| compound | symmetry | case | theory | remark | result |
|---|---|---|---|---|---|
| ZrO2:Ge (P21/c monoclinic, Ge on 6.25% of cation sites) with the dopants filling neighbouring cation layers in turn, the layers normal to the b axis of the polar phase | - | stress-free, Zr30Ge2O64 cell | PBEsol | not checked against measurements | minimum pseudocubic lattice parameter 5.119 Å; bpc (apc ≤ bpc ≤ cpc) 5.161 Å; long-axis lattice parameter of the pseudocubic cell 5.334 Å |
| gaseous Zr(NMe2)3(acac) | - | acac: acetylacetonato | PBE0-D3(BJ) | - | electric dipole moment 2.94 D; E_HOMO -5.38 eV; theoretical ΔE_HOMO-LUMO 3.85 eV; zero-point vibrational energy 937.0 kJ mol⁻¹; standard molar entropy at 298 K 680 J/(mol K); strongest infrared absorption peak, harmonic wavenumber 1660 cm^-1 |
| SiO2/Si(110) | - | Si dangling bond (backed by three Si, a centre of the Pb family) with added H near the interface, 0.9 Å into the Si from interface 2 | r2SCAN | one site in one model; a lower structure may be missing; the same calculation in HSE06 missed its lab check | E_bind (EF at Si VBM, relative to interstitial H at 7.7 Å depth in Si, positive = bound) 2.05 eV; binding energy Eb vs. H_i located 7.7 Å into the Si (EF at mid-gap of Si, positive = bound) 2.43 eV; energy released on capture of an interstitial H atom from 7.7 Å inside the Si (EC − EF = 0 in Si) 2.43 eV |
| (0001)-oriented β-Si3N4 with surface concentrations of 6.0 × 10¹⁴ NH2/cm² and 6.0 × 10¹⁴ NH/cm² | - | C atom (bonded to 3 H and C; one of 8 alike) of intact adsorbed Ti(OiPr)4, coverage 0.67 per nm² | HSE06 ΔSCF on r2SCAN+rVV10 geometries | not checked against measurements | core-level C 1s binding-energy shift (relative to C bonded to 3 H and C in gaseous Ti(OiPr)4) -1.25 eV |
| bare Mo(110) | - | surface Mo atom (bonded to H and 10 Mo, and to C and In of the adsorbate; 0.3 Å above the adsorbate-free surface's top heavy atom) beside the adsorbed product of the step InMe3 → InMe2* + Me*, coverage 0.89 per nm² | RPBE ΔSCF on r2SCAN+rVV10 geometries | its lab check passed, but had no case like this; the product may have lower forms | Mo 3d5/2 XPS peak position on a Fermi-referenced binding-energy scale calibrated with one measured line 227.96 eV; Mo 3d5/2 binding energy shift relative to the substrate peak 0.07 eV |
| bare CoSi2(111), ending in a Si-Co-Si trilayer | - | O atom (in C4CoO4; bonded to C; O-C 1.15 Å; one of 6 alike) of reacted Co2(CO)8 (split into 2 × C4CoO4 (on Co and Si)), coverage 0.91 per nm² | r2SCAN+rVV10 | other products may be lower | Δz above the uppermost heavy atom of the adsorbate-free surface 2.8 Å |
| a shorted capacitor of wurtzite Al0.75Sc0.25N (0001) between N-ended ZrN(111) electrodes | - | 8 cation planes thick, ordered alloy with zigzag chains of the rarer cation, rock-salt ZrN strained to fit the film, single domain | PBEsol with a finer k-mesh on r2SCAN+rVV10 geometries | the same calculation in HSE06 missed its lab check; an electrode reconstructed; an interface reacted | electron barrier height for polarization directed away from the interface 2.65 eV; electron Schottky barrier height with polarization pointing toward the interface 2.15 eV; Schottky barrier for holes ΦBp (P away from the contact) 0.72 eV; hole injection barrier at the electrode to which the polarization points 1.22 eV |
| bare W(110) slab | - | inhibitor layer of butanethiol (bound by BuSH → C4H9* + S* + ½ H2), 1.48 nm² cell | r2SCAN+rVV10 | this method missed its lab check on layers' densities and losses; the first product reacted further; this form may be reached only by further steps | saturation density of molecules, until sites are exhausted or further molecules bind over 1.5 eV more weakly than the first 2.7 molecules per nm² |
| Cl substituting for one Rh atom 0.7 Å beneath the stepped Rh(211) surface | - | Cl relaxes off the site | RPBE on rescaled rev-vdW-DF2 geometries | the same calculation in rev-vdW-DF2 missed its lab check on pure metals; metastable, as the impurity lies lower away from the site | formation energy of substitutional Cl on the Rh site relative to HCl(g) − 1/2 H2(g) and Rh(s) 0.40 eV; seg. energy (ref. like site at depth 4.5 Å, negative favors this site) -3.57 eV |
| alpha-quartz SiO2 | P3221 | P-for-Si substitution, charge 0, spin 1/2, about C2 symmetry, nucleus: Si with 4 O at 1.61 Å, 4.63 Å from the atom with the most spin | HSE06 | this charge is never the stable one; the isotropic part lacks core polarization | ²⁹Si A-tensor principal component of least magnitude 0.10 MHz; ²⁹Si A-tensor principal component of second-largest magnitude 0.11 MHz; largest-magnitude principal value of the ²⁹Si hyperfine tensor -0.53 MHz |
| the gas-phase reaction Al(vinyl)Cl2 → AlHCl2 + C2H2 | - | - | transition-state theory on CCSD(T)//PBE0-D3(BJ) | not checked against measurements | log10 of the first-order rate coefficient at the high-pressure limit, in s⁻¹, at 200 °C -10.6; log10 of the first-order rate coefficient at the high-pressure limit, in s⁻¹, at 300 °C -6.4; log10 of the first-order rate coefficient at the high-pressure limit, in s⁻¹, at 400 °C -3.5 |
| bare Ru(0001) | - | reaction Hf(OtBu)4 → C16H35HfO4* + H* (by C-H scission; Hf(OtBu)4 = tetrakis(tert-butoxo)hafnium), 1.57 nm² cell | RPBE//r2SCAN+rVV10 | r2SCAN+rVV10 missed its lab check on barriers | energy barrier with respect to the adsorbed state 0.65 eV; TS energy relative to separated reactants 2.68 eV |
| Ta(110) under 1.5% of biaxial tension | - | - | r2SCAN+rVV10 | - | first moment of the d-projected DOS of top-layer Ta, relative to the Fermi level 1.22 eV |
| cubic Cu | Fm-3m | cleavage through a sheet of P on Cu sites in the (111) plane, 4.52 P per nm² or 1 per 4 primitive cells of the plane, neutral cell, cut between atomic planes 2.06 Å apart | RPBE on rescaled r2SCAN geometries | not checked against measurements | relaxed cleavage energy (sum over both faces) 1.725 J/m² |
| outward diffusion of C at the Si-terminated IrSi(011) surface | - | axes b < a < c, 1.3 C atoms/nm², from its most stable site 2.15 to 4.3 Å deep to that up to 2.15 Å deep | rev-vdW-DF2 | not checked against measurements; a whole plane shifted sideways, so it may depend on the slab's size | effective barrier for the overall process, ZPE not included 1.52 eV; ZPE correction to the activation energy -0.02 eV; pre-exponential factor k0 of the rate coefficient at 300 °C 7.3e+12 s⁻¹ |
| electron-induced dipolar dissociation of gaseous SF4Br into Br⁻ and SF4⁺ | - | - | B2GP-PLYP-D3(BJ)//ωB97X-D3(BJ) | not checked against measurements; a species has a lower, rearranged form; the neutral has a lower form | thermochemical onset at 0 K 7.70 eV |
| interstitial H near the interface of nitrided SiO2 on 4H-SiC(11-20) | - | 5.5 Å into the amorphous SiO2 from interface 1, bonded to 1 O at charge +1, bonded to 1 Si at charge -1 | HSE06 | one site in one model; its depth differs with its charge; this method missed its lab check | disproportionation energy U_eff for 2 D^q → D^(q+1) + D^(q−1), q = 0 -1.28 eV |
| amorphous HfO2 capacitor with TiN(001) electrodes and 5.2 excess O atoms per nm² | - | Hf atom (bonded to 6 O at 2.05 to 2.19 Å; 3.0 Å from the defect's centre; 2.9 Å into the amorphous HfO2 from the electrode's outer plane) at an N vacancy (in the electrode's outer plane) in a stack | r2SCAN | one small model of the interface; the stack has a lower, rebuilt form; atoms move off their sites | topological (Bader) charge of Hf in the ground state 2.70 e; electron gain Δn at the core-hole site (bands within ~1 eV of EF) 0.33 |
| amorphous multicomponent oxide with In, Ga and Zn cations in a mole ratio of 5:1:6 | - | Zn atom (bonded to 4 O; 3.80 Å from the defect) at an O vacancy (charge 0; the missing O was bonded to 1 In, 1 Ga and 2 Zn; nearest metals Ga at 1.7 Å, In at 1.8 Å, Zn at 1.9 Å, Zn at 2.8 Å and Zn at 2.9 Å) | LAK on r2SCAN geometries | such values missed their lab check; a learned potential made the glass | ⁶⁷Zn quadrupole coupling constant (C_Q) 22.5 MHz |
| substitutional Zn at the Nb site 0.7 Å below the Si-terminated NbSi2(10-12) surface | - | - | r2SCAN+rVV10 on rescaled rev-vdW-DF2 geometries | the same calculation in rev-vdW-DF2 missed its lab check on pure metals | substitution energy E_sub (Zn on the Nb site, elemental solid reference states) 1.85 eV; seg. energy (ref. like site at depth 4.1 Å, negative favors this site) -2.07 eV |
| calcium- and tantalum-doped TiO2 anatase (1 Ca and 2 Ta in place of titanium in 8 formula units) | - | lowest arrangement found, stress-free, space group P1 | r2SCAN+rVV10 | not checked against measurements | largest deviation of O from its ideal lattice site 0.69 Å |
| gas-phase dissociative ionization e⁻ + TaF4(OiPr) → TaF3(OiPr)⁺ + F + 2 e⁻ | - | - | ωB97M-V//ωB97X-D3(BJ) | not checked against measurements | thermochemical onset at 0 K 12.48 eV |
| Sb_1 on monolayer MoS2 | - | - | PBEsol | the same calculation in r2SCAN+rVV10 missed its lab check on barriers; the search for paths was incomplete; a saddle lies slightly off the traced path; assumes that the spin changes freely along the path | adatom migration barrier for hopping in the most favourable direction 0.236 eV |
| an O vacancy near the interface of amorphous Al2O3 on amorphous InGaZnO4 | - | 3.9 Å into the amorphous InGaZnO4 from interface 2, at a site bonded to 3 Ga + 1 Zn | TASK | one site in one model; not converged with the cell's size; an unsure charge correction; a lower structure may be missing; the same calculation in HSE06 missed its lab check | disproportionation energy U_eff for 2 D^q → D^(q+1) + D^(q−1), q = +1 -1.11 eV |
| reaction Ni(iPr-dad)2* → Ni(iPr-dad)* + iPr-dad* on Ni/Si-terminated NiSi(111) | - | iPr-dad: 1,4-diisopropyl-1,4-diazabutadiene | harmonic transition-state theory on rev-vdW-DF2 | this method missed its lab check on barriers; the surface itself rearranges; the path may rise further; only an estimate, as no saddle converged | log10 of the reverse rate coefficient in s⁻¹ per surface site at 300 °C, for unit coverages of the reacting species -28.1 |
| hexagonal ZrCo6Ge6 | P6/mmm | r2SCAN structure | r2SCAN + Boltzmann transport with a constant mean free path | this method missed its lab check; the bands' parts of the mean Hall coefficient nearly cancel, so unequal scattering could change even its sign; so anisotropic that a polycrystal's value can lie far from the mean | 1/(e·abs(mean RH)) at 295 K 2.85 ×10²² cm⁻³; carrier Hall mobility normalised to a mean free path of 1 nm at 295 K 1.43 cm²/Vs |
| wurtzite AlN | P63mc | Al self-interstitial, charge 0, spin 1/2, about Cs symmetry, nucleus: Al with 3 N at 1.89 to 1.94 Å and 1 Al at 2.30 Å, with the most spin | r2SCAN on HSE06 geometries | - | ²⁷Al quadrupolar coupling constant -7.51 MHz; spin density integrated over the atom's Voronoi cell 0.177 electrons |
| Ir self-diffusion along the coherent interface of Ir(111) with Ru(0001) | - | matched at 1:1 surface cells, rotated by 0°, Ru strained by 0.5% and 0.5% | RPBE | the same calculation in r2SCAN missed its lab check; an idealized interface; metastable, as the host can rebuild around the defect | Ir self-interstitial Em ∥ [-101] 0.45 eV; Ir self-interstitial Em ∥ [1-21] 0.45 eV |
| bare TiN(100) | - | reaction Ru(chd)(CO)3 → Ru(chd)(CO)2* + CO* (Ru(chd)(CO)3 = tricarbonyl(1,3-cyclohexadiene)ruthenium) at a full inhibitor layer of butanal (bound by butanal → C4H7O* + ½ H2; 5.6 per nm²), 1.78 nm² cell, gas at 10 Pa | transition-state theory on optB88-vdW//r2SCAN+rVV10 | not checked against measurements; a structure isn't fully relaxed; from a constrained structure, not a true saddle; its electronic state is in doubt; with estimated vibrations | log10[k(250 °C)/s⁻¹] for the adsorbed precursor state reacting -39.9 |
| CH3N(CH)CH adsorbed on Ir(111) | - | - | rev-vdW-DF2 | - | shortest C–Ir bond length between adsorbate and surface 1.94 Å; C-H bond length of the adsorbed species 1.10 Å; longest intra-adsorbate C-N bond length 1.46 Å |
| a free-standing (001) film of 6 cation layers cut from antipolar orthorhombic (Pbca) Hf0.5Zr0.5O2 | - | indexed on a 10.0 × 5.2 × 5.1 Å cell, Hf and Zr in alternate planes, at +3% biaxial strain, bare | r2SCAN+rVV10 | not checked against measurements; the k-mesh can miss a band edge | IP (average of both sides) 8.04 eV; EA (average of both surfaces) 3.92 eV; theoretical VBM–CBM gap (counting any surface states) 4.1 eV |
| gaseous Nb(CH3O)5 | - | 10 Pa in 100 Pa of N2 | unimolecular rate theory on CCSD(T)//PBE0-D3(BJ) | the same calculation in ωB97M-V missed its lab check on main-group rates; faster routes may be missing | lg(k/s⁻¹) at 100 °C, total for one-step unimolecular decomposition -14.9; lg(k/s⁻¹) at 200 °C, total for one-step unimolecular decomposition -7.5; lg(k/s⁻¹) at 300 °C, total for one-step unimolecular decomposition -3.8; lg(k/s⁻¹) at 400 °C, total for one-step unimolecular decomposition -1.3; T(k_tot = 0.01 s⁻¹) for one-step unimolecular decomposition 370 °C |